Formula & Symmetry & System & Functional & Remark & Result & experiment \\
\hline
monoclinic Pt$_{3}$Pd$_{5}$Si$_{8}$ & Pm & [001]–[010] shear strain: +3.6% & r2SCAN & - & density of states N(E) averaged over approximately E$_{F}$ ± 0.4 eV 0.247 states/eV per atom; total energy per atom referenced to zero strain 5.243 meV atom⁻¹; shear stress 3.137 GPa & - \\
Ir2Ni6GeSi3 & Pm & - & vdW-DF-C09 & doubtful: the average over energy may be far from the value at the Fermi level itself, and can even change the other way & density of states N(E) averaged over approximately E$_{F}$ ± 0.4 eV 0.437 states/eV per atom & - \\
Mg14MoGa & Amm2 & - & PBE+D3(BJ)-ATM & - & density of states N(E) averaged over approximately E$_{F}$ ± 0.4 eV 0.560 states/eV per atom & - \\
monoclinic W$_{2}$MoReTe$_{8}$ & Pm & under uniaxial strain of -0.8% in the [100] direction & PBE & - & density of states N(E) averaged over approximately E$_{F}$ ± 0.4 eV 0.353 states/eV per atom & - \\
B2NP & P3m1 & - & PBE & - & density of states N(E) averaged over approximately E$_{F}$ ± 0.4 eV 0.032 states/eV per atom & - \\
monoclinic W$_{3}$MoSi$_{8}$ & P2/m & uniaxially strained by +2.4% along [001], zero transverse strain & PBEsol & - & density of states N(E) averaged over approximately E$_{F}$ ± 0.4 eV 0.135 states/eV per atom; total energy per atom referenced to zero strain 11.19 meV atom⁻¹; uniaxial stress (tension positive) 10.87 GPa & - \\
Na2SnCPO7 & P21/m & on the lattice of Na2SnCAsO7 & PBEsol & - & density of states N(E) averaged over approximately E$_{F}$ ± 0.4 eV 0.169 states/eV per atom & - \\
Hf2WMo3N6 & P3m1 & - & optB88-vdW & - & density of states N(E) averaged over approximately E$_{F}$ ± 0.4 eV 0.364 states/eV per atom & - \\
monoclinic Nb$_{8}$As$_{3}$P$_{5}$ & Cm & ε$_{biax}$ = +2% in the (001) plane & r2SCAN & doubtful: the average over energy may be far from the value at the Fermi level itself, and can even change the other way & density of states N(E) averaged over approximately E$_{F}$ ± 0.4 eV 0.256 states/eV per atom & - \\
hexagonal BiVS$_{4}$ & P-6m2 & ferromagnetic & LDA & - & density of states N(E) averaged over approximately E$_{F}$ ± 0.4 eV 0.761 states/eV per atom; electron spin polarization in an energy window around E$_{F}$ -4.11 %; largest local magnetic moment (spin contribution) 0.213 μ_B & - \\
rhombohedral LaIr$_{3}$ & R-3m & ε$_{biax}$ = +0.8% in the (0001) plane & PBE & doubtful: the average over energy may be far from the value at the Fermi level itself, and can even change the other way & density of states N(E) averaged over approximately E$_{F}$ ± 0.4 eV 0.873 states/eV per atom & - \\
monoclinic AlBSb$_{2}$ & C2/m & - & vdW-DF-C09 & - & density of states N(E) averaged over approximately E$_{F}$ ± 0.4 eV 0.175 states/eV per atom & - \\
orthorhombic ScB$_{7}$N$_{8}$ & Pmm2 & - & PBE+D3(BJ) & - & density of states N(E) averaged over approximately E$_{F}$ ± 0.4 eV 0.093 states/eV per atom & - \\
Sn5Zn3S7Se & P3m1 & on the lattice of Cd5Zn3S7Se & PBE & - & density of states N(E) averaged over approximately E$_{F}$ ± 0.4 eV 0.212 states/eV per atom & - \\
rhombohedral MgCr$_{4}$S$_{8}$ & R3m & - & PBE & - & density of states N(E) averaged over approximately E$_{F}$ ± 0.4 eV 0.381 states/eV per atom; electron spin polarization in an energy window around E$_{F}$ 89.00 %; largest local magnetic moment (spin contribution) 2.799 μ_B & - \\
Si7C4Ge3 & R3m & at 6 GPa & rSCAN & - & density of states N(E) averaged over approximately E$_{F}$ ± 0.4 eV 0.224 states/eV per atom & - \\
orthorhombic Ta$_{5}$WC$_{6}$ & Cmmm & - & PBE & - & density of states N(E) averaged over approximately E$_{F}$ ± 0.4 eV 0.349 states/eV per atom & - \\
Zr3Mn8Si & P3m1 & spins ferromagnetic & rSCAN & - & density of states N(E) averaged over approximately E$_{F}$ ± 0.4 eV 0.878 states/eV per atom; electron spin polarization in an energy window around E$_{F}$ 17.46 %; largest local magnetic moment (spin contribution) 2.065 μ_B & - \\
orthorhombic RuIrCu$_{6}$Al$_{8}$ & Cmmm & - & r2SCAN & - & density of states N(E) averaged over approximately E$_{F}$ ± 0.4 eV 0.271 states/eV per atom & - \\
cubic Cu$_{5}$Zn$_{8}$ & I-43m & - & PBE & doubtful & density of states N(E) averaged over approximately E$_{F}$ ± 0.4 eV 0.204 states/eV per atom & - \\
Cr3Se4 & C2/m & spins alternating (010) planes & PBEsol & - & density of states N(E) averaged over approximately E$_{F}$ ± 0.4 eV 0.504 states/eV per atom; largest local magnetic moment (spin contribution) 2.737 μ_B; energy relative to the FM-initialized state -28.81 meV per Cr atom & Cr3Se4 (C2/m): ordered moment 4 μB (for Cr, 4.2 K, Cr I site) \\
Nb2TaMoP4 & P-6m2 & - & revPBE & - & density of states N(E) averaged over approximately E$_{F}$ ± 0.4 eV 0.343 states/eV per atom & - \\
orthorhombic HfV$_{3}$O$_{8}$ & Cmmm & - & PBEsol & - & density of states N(E) averaged over approximately E$_{F}$ ± 0.4 eV 0.411 states/eV per atom; electron spin polarization in an energy window around E$_{F}$ 93.95 %; largest local magnetic moment (spin contribution) 1.040 μ_B & - \\
cubic Fe$_{3}$N$_{4}$ & Fd-3m & - & RPBE & - & density of states N(E) averaged over approximately E$_{F}$ ± 0.4 eV 0.667 states/eV per atom; electron spin polarization in an energy window around E$_{F}$ -23.72 %; largest local magnetic moment (spin contribution) 1.596 μ_B & - \\